F-transfer step from adsorbed Al(CH₃)₂F to the W(110) surface, Al(CH₃)₂F* → Al(CH₃)₂* + F*
functional: rev-vdW-DF2
remark: this method missed its lab check
TS energy vs. gas-phase reactant: -1.25 eV

clean (110) surface of NiAl, C atom (in CH3; bonded to 3 H, and to Al and 2 Ni of the surface) of reacted InMe3 (split into C2H6In (on Al and Ni) and CH3 (on Al and Ni)), areal coverage of 1.08 per square nanometer
functional: r2SCAN ΔSCF on r2SCAN+rVV10 geometries
remark: not checked against measurements; other products may be lower
C 1s core-level shift relative to C bonded to 3 H and In in gas-phase InMe3, with the work function of the adsorbate-free surface added: -0.50 eV
initial-state part of the C 1s shift (relative to C bonded to 3 H and In in gaseous InMe3, after adding the adsorbate-free surface's work function): 2.21 eV
final-state (screening) part of the C 1s shift (relative to C bonded to 3 H and In in gaseous InMe3, after adding the adsorbate-free surface's work function): -2.71 eV

SiO₂-covered Si₃N₄, Si atom (bonded to 1 O at 1.65 Å and 3 N at 1.65 to 1.75 Å; 1.6 Å from the defect's centre; 0.3 Å into the amorphous SiO2 from the interface) at an O vacancy (charge 0; 1.4 Å into the amorphous SiO2 from the interface) in a stack
functional: hybrid DFT (HSE06)
remark: one small model of the interface; atoms move off their sites
IAO-derived net atomic charge q(Si) in the ground state: 1.54 e

a-SiO₂ (4.1 OH/nm²), etch step (*O)3SiF + HF(g) + iPrOH(g) → (*O)2SiF2 + *OH + CH3(CH(CH3)(OH))(g) (HF breaking the Si-O back bond, with iPrOH as the proton's relay), reacting Si: initial d(Si-F) = 1.58 Å, d(Si-O) = 1.60, 1.61, 1.63 Å, 1.61 Å bond broken, 1.45 nm² supercell
functional: HSE06-D3(BJ)//r2SCAN+rVV10 with a ωB97M-V cluster correction
remark: not checked against measurements; one patch of a glass that a learned potential made; one site of one small amorphous model; the reference surface relaxed to a lower form; the surface is metastable, as it has a lower form
E_coads (both molecules before reaction, negative when bound): -1.21 eV
reaction energy from separated reactants to separated products: -1.36 eV
energy of the adsorbed products relative to the separated reactants: -2.01 eV
desorption energy of the gas-phase product: 0.65 eV

β-Si₃N₄(0001) surface with 6.0 NH₂/nm² and 6.0 NH/nm², reaction N-H* + SiH2Cl2 → N-SiH2Cl* + HCl (first ligand exchange), periodic surface cell, 1.50 nm²
functional: transition-state theory on ωB97M-V//r2SCAN+rVV10 with a CCSD(T) cluster correction
remark: r2SCAN+rVV10 missed its lab check on barriers; the products lie above the transition state; the saddle may be that of another motion
log₁₀ of the first-order rate constant for reaction from the adsorbed state, in s⁻¹, at 300 °C: 9.6
log₁₀ of the first-order rate constant for reaction from the adsorbed state, in s⁻¹, at 400 °C: 10.0

clean C54-TiSi₂(001) slab, surface Ti atom (bonded to 6 Si, and to O of the adsorbate; level with the adsorbate-free surface's top heavy atom) beside adsorbed atomic O, areal coverage of 0.64 per square nanometer
functional: PBEsol ΔSCF on r2SCAN+rVV10 geometries
remark: its lab check passed, but had no case like this; the thin slab distorts; the surface is metastable, as it has a lower form; its calibration, in a metal, may not carry over
Ti 2p3/2 core-level binding energy relative to EF (calibrated against one experimental peak): 454.08 eV

adsorbed Au adatom on a free-standing pentagonal PdS₂ sheet one layer thick
functional: rev-vdW-DF2
charge state with the lowest formation energy at midgap EF: 0.00 e

formerly bare AlN(101̄0) after exchanging 4.3 N per nm² for Cl at 3 Cl per N, reaction N(surface) + 3/2 Cl2(g) → 3 Cl(surface) + 1/2 N2(g), 0.93 nm^2 surface supercell
functional: r2SCAN+rVV10
remark: not checked against measurements; a rebuilt layer, which a real surface needn't reach
average reaction energy from zero to this coverage: -5.63 eV

dissociation of cyclo[C(CC)CHCHC(CO)CHCH]* into cyclo[C(CC)CHCHCCHCH]* and CO* on Ru(101̄1)
functional: optB88-vdW//rev-vdW-DF2
remark: not checked against measurements
energy change of the surface reaction, each species adsorbed on its own: 0.07 eV

an adlayer of SiF on Ni/Si-terminated NiSi(010) (axes b < a < c), 1.16 nm² cell
functional: optB88-vdW//rev-vdW-DF2
remark: not checked against measurements
average formation energy ΔE_form per adsorbed species at 0.9 adsorbates/nm², with gaseous HF, SiH₄ and H₂ as references: -2.04 eV
average formation energy ΔE_form per adsorbed species at 6.9 adsorbates/nm², with gaseous HF, SiH₄ and H₂ as references: -2.12 eV
average formation energy ΔE_form per adsorbed species at 8.7 adsorbates/nm², with gaseous HF, SiH₄ and H₂ as references: -1.86 eV
average formation energy ΔE_form per adsorbed species at 10.4 adsorbates/nm², with gaseous HF, SiH₄ and H₂ as references: -1.64 eV
average formation energy ΔE_form per adsorbed species at 12.1 adsorbates/nm², with gaseous HF, SiH₄ and H₂ as references: -1.47 eV
average formation energy ΔE_form per adsorbed species at 13.0 adsorbates/nm², with gaseous HF, SiH₄ and H₂ as references: -1.35 eV

H-covered GaN(0001), reaction GaCl3(g) + H* → GaCl2* + HCl(g) (exchange with a surface group; the molecule's Cl atom bonds to the surface group's H atom, and the rest of the molecule stays on the surface) at a surface Ga atom, H on three top atoms in four, 1.05 nm² cell
functional: RPBE//r2SCAN+rVV10
remark: not checked against measurements; a lower path may exist
activation barrier relative to the adsorbed state: 1.59 eV
relative energy of the transition state (zero = separated reactants): 1.07 eV
reverse activation barrier measured from the adsorbed final state: 1.20 eV

one Cu atom on free-standing pristine monolayer 1H-WSe2
functional: r2SCAN+rVV10
remark: this method missed its lab check
maximum binding energy over all sites, relative to the free atom (positive = bound): 1.32 eV
transition-state energy for penetration relative to the free atom: 0.85 eV
formation energy at the most stable site, referenced to bulk Cu: 2.81 eV
formation energy of the pass-through transition state, referenced to bulk Cu: 4.99 eV

free-standing ZrO₂ slab (parent phase: polar orthorhombic Pca21, orientation: (111), cation layers: 8), bulk P along [001], H₂O surface density of 4 per 46 Å² on each of the two faces
functional: r2SCAN+rVV10
remark: not checked against measurements; some molecules are loosely bound and turn easily; sensitive to the arrangement of H; the k-mesh can miss a band edge
electron affinity from the bulk CBM at the positive polar surface: 0.24 eV
Eea relative to the bulk conduction-band edge (negatively polarised face): 4.46 eV

amorphous In-Zn oxide (In:Zn = 1:1), O atom (bonded to 3 In and 1 Zn at 2.08 to 2.25 Å), defect-free, quenched sample 2
functional: HSE06 on r2SCAN geometries
remark: such values missed their lab check; a learned potential made the glass
C_Q(¹⁷O): -3.05 MHz

InGaZnO₄ in the amorphous phase, O atom (bonded to 1 In, 2 Ga and 1 Zn; to 1 In and 2 Ga without the defect; 2.71 Å from the defect) at an O vacancy holding one H (charge -1; as H on metal; the missing O was bonded to 2 In and 2 Zn; nearest metals Zn at 1.6 Å, Zn at 2.2 Å, In at 2.3 Å, In at 2.6 Å and Zn at 3.1 Å)
functional: LAK on r2SCAN geometries
remark: such values missed their lab check; a learned potential made the glass; it may ionize in a larger cell; metals trap two of the electrons, and in HSE06 such forms are almost never as stable as charge +1; includes a lasting rearrangement of the glass
C_Q(¹⁷O): 3.46 MHz

clean Cu(111) surface, surface Cu atom (bonded to 2 H and 9 Cu; 0.1 Å above the adsorbate-free surface's top heavy atom) beside the adsorbed product of the step H2 → H* + H* (H2 dissociates at a bond to H), areal coverage of 1.14 per square nanometer
functional: r2SCAN on r2SCAN+rVV10 geometries
remark: the product may have lower forms
initial-state Bader charge of Cu (no core hole): 0.17 e
final-state Bader charge of Cu, including the core-hole charge: 0.68 e

the gas-phase dissociation VEtCl3⁺ → VEtCl2 + Cl⁺
functional: ωB97M-V//ωB97X-D3(BJ)
remark: not checked against measurements
dissociation energy at 0 K: 7.43 eV

gallium phosphide (GaP) in F4̄3m, Se_P at the (111) intrinsic stacking fault, +1 charge state, referenced to the corresponding bulk site on the energetically favored side of the polar fault
functional: r2SCAN (VASP)
remark: not checked against measurements; uncertain by about 0.005 eV from the potential step across the fault
site energy at 0.4 Å from the fault center toward the anion face (hexagonal stacking): -0.025 eV
site energy at 2.8 Å from the fault center toward the cation face (hexagonal stacking): -0.021 eV
relative defect energy ΔE at a cubic (k) site 3.6 Å from the fault mid-plane towards the anion-polar face: -0.002 eV
site energy at 5.9 Å from the fault center toward the cation face (cubic stacking): 0.003 eV
relative defect energy ΔE at a cubic (k) site 9.9 Å from the fault mid-plane towards the anion-polar face: 0.001 eV

HNMe2 adsorbed on fluorinated monoclinic HfO2(-111), with 18.3 F per nm², coverage 0.76 per nm², intact
functional: RPA+rSE@PBEsol//r2SCAN+rVV10
remark: not checked against measurements; the surface is metastable, as it has a lower form; a bond of the surface opens
adsorption energy, defined as E(adsorbate/surface) − E(surface) − E(free adsorbate): -1.46 eV

*SiF₂ → *SiF + *F on Mo(110) predosed with oxygen to 10.7 atoms nm⁻², cell cross-section 1.12 nm^2
functional: r2SCAN+rVV10//rev-vdW-DF2
remark: not checked against measurements; the layer rearranges into a higher form than its reference, and a lower one may exist; the layer has a lower arrangement that the search missed
energy change of the surface reaction, each species adsorbed on its own: -0.45 eV

clean (001) surface of C54-phase TiSi₂ compared with an amorphous SiO₂ surface bearing 4.1 OH/nm², initial uptake of HfCl4 after the inhibitor butylphosphonic acid (100 Pa; a full layer wherever it stays), precursor pressure of 10 Pa
functional: transition-state theory on rev-vdW-DF2//r2SCAN+rVV10 (no better than guessing on published processes)
remark: this method missed its lab check on sticking probabilities; first steps on ideal surfaces, not a film's selectivity; one patch of a glass that a learned potential made; the slab has a lower form; this approach missed its lab check on selectivity; uptake on SiO2 may be too high; uptake on TiSi2(001) may be too low
log₁₀ of the uptake-rate ratio of TiSi₂(001) to SiO₂ at 150 °C: -0.2
log₁₀ of the uptake-rate ratio of TiSi₂(001) to SiO₂ at 250 °C: -0.8

Ge in P6₃/mmc, interstitial Cu at the I3 (T2) stacking fault on (0001), net charge +1, measured from its minimum-energy position in the bulk
functional: r2SCAN (VASP)
remark: not checked against measurements; the reference site may not be converged
E_site at d = 0.0 Å from the fault center (next to 6 Ge, min. of 2 distinct values): 0.090 eV
higher of 2 distinct segregation energies at 0.0 Å from the fault centre with 6 germanium neighbours: 0.301 eV
E_seg (1.7 Å from the fault midplane, coordinated by 6 Ge): 0.057 eV
E_seg (2.9 Å from the fault midplane, coordinated by 4 Ge): 0.135 eV
E_seg (3.3 Å from the fault midplane, coordinated by 6 Ge): 0.078 eV
E_seg (3.6 Å from the fault midplane, coordinated by 4 Ge): 0.134 eV

hexagonal La₂O₃, F on the O site, charge 0, spin 1/2, on the O site with 6 La at a mean 2.73 Å, about C3v symmetry, nucleus: La with 7 O at 2.31 to 2.76 Å, 3.97 Å from the atom with the most spin, mean of 3 alike
functional: r2SCAN on HSE06 geometries
remark: this charge is never the stable one; the defect's images may have set the spin's place
spin density integrated over the atom's Voronoi cell: 0.007 electrons

interstitial H near the interface of HfO2/SiO2 on Si(110), 0.1 Å into the amorphous SiO2 from interface 3, the second interface of SiO2 with HfO2, bonded to 1 O at charge +1, bonded to 2 Hf at charge -1, Fermi level at the VBM of Si, against H2 molecules
functional: hybrid DFT (HSE06)
remark: one site in one model; not checked against measurements
formation energy of the defect with charge q = +1: 0.03 eV
formation energy of the defect with charge q = 0: 2.47 eV
formation energy of the defect with charge q = -1: 2.23 eV

Si0.5Ge0.5(100)-(2×1), with one Cl on each dimer atom, etch step (*Si)SiCl3 + Cl(g) → *Si• + SiCl4(g) (Cl• breaking the last Si-Si back bond; once the site has reacted with 2 Cl2), 1.22 nm² cell
functional: transition-state theory on RPBE//r2SCAN+rVV10
remark: r2SCAN+rVV10 missed its lab check on barriers; includes the strain of a crowded layer; one random arrangement of the alloy; semilocal DFT tends to lower or remove radicals' barriers
log10 of the first-order rate constant in s⁻¹ for reaction of the adsorbed reactant at 25 °C: 2.9
log10 of the first-order rate constant in s⁻¹ for reaction of the adsorbed reactant at 250 °C: 6.9

cyclo[CH(SiI₃)CHCHCHCH](ads) → cyclo[CH(SiI₂)CHCHCHCH](ads) + I(ads) on the mixed Ru/Si-terminated (110) surface of CsCl-structured RuSi
functional: RPBE//rev-vdW-DF2
remark: not checked against measurements
energy change of the surface reaction, each species adsorbed on its own: -1.21 eV

GaAs in F-43m, in shear on (111) along [11-2], other stresses relaxed
functional: DFT (r2SCAN)
Cauchy shear stress τ under 1.4% shear deformation: 0.53 GPa
Cauchy shear stress τ under 3.5% shear deformation: 1.31 GPa
Cauchy shear stress τ under 7% shear deformation: 2.45 GPa
Cauchy shear stress τ under 10.5% shear deformation: 3.43 GPa
Cauchy shear stress τ under 14% shear deformation: 4.26 GPa
Cauchy shear stress τ under 17.5% shear deformation: 4.94 GPa

amorphous In-Ga-Zn-O (In:Ga:Zn = 5:1:6), Zn atom (bonded to 5 O; to 4 O without the defect; 2.45 Å from the defect) at interstitial H (charge -1; as a hydroxyl; nearest metals Zn at 2.4 Å, Zn at 2.5 Å, Zn at 2.5 Å, Ga at 2.7 Å and In at 2.8 Å)
functional: LAK on r2SCAN geometries
remark: such values missed their lab check; a learned potential made the glass; it may ionize in a larger cell; metals trap two of the electrons, and in HSE06 such forms are almost never as stable as charge +1; includes a lasting rearrangement of the glass
C_Q (e²qQ/h) of ⁶⁷Zn: 6.3 MHz

elementary step CCHCHC(O)CHC* + * → CHCHC* + CCHCO* on Rh(111)
functional: harmonic transition-state theory on RPBE//rev-vdW-DF2
log10 of the forward rate coefficient in s⁻¹ at 200 °C: 6.9
log10 of the forward rate coefficient in s⁻¹ at 300 °C: 8.1
log10 of the forward rate coefficient in s⁻¹ at 400 °C: 8.9
log10 of the reverse rate constant in s⁻¹ at 300 °C, per site at unit coverages: 7.6

the third transition state in the aqueous cleavage of the Si-O bond of SiH2(OH)-OSiH3 (a cluster model of hydrogen silsesquioxane) by HF with H3O⁺, 3 further explicit waters, etchant at 1 mol/L, its parts already together, associative path; at this point: H transfer
functional: ωB97M-V/SMD//B3LYP-D4
Si(central)–O(leaving) Wiberg index: 0.44
IAO net charge q(Si) of the central atom: 1.41 e
IAO-derived partial atomic charge on the O being displaced: -0.95 e

interstitially incorporated O₂ molecule in amorphous indium-zinc oxide (In:Zn molar ratio of 1:3), at a site beside a void where it rests at charge -1 as a superoxide ion, with O bonded to Zn at 2.15 Å, Zn at 2.31 Å, and O bonded to Zn at 2.06 Å, Zn at 2.21 Å
functional: HSE06 (relaxed in HSE06)
remark: a learned potential made the glass; not checked against measurements, and a related check on crystals missed; one site in one model
trap depth Ec − Et (-/2-): 0.30 eV

the reaction Ni(cyclo[CCHCHCHCH])(CH2CHCH2)* → Ni(CH2CHCH2)* + cyclo[CCHCHCHCH]* on Ni(111)
functional: harmonic transition-state theory on rev-vdW-DF2
remark: this method missed its lab check on barriers; no saddle, and the path may rise further
log10 of the forward rate coefficient in s⁻¹ at 200 °C: 4.4
log10 of the forward rate coefficient in s⁻¹ at 300 °C: 6.0
log10 of the forward rate coefficient in s⁻¹ at 400 °C: 7.1
log10 of the reverse rate constant in s⁻¹ at 300 °C, per site at unit coverages: 12.9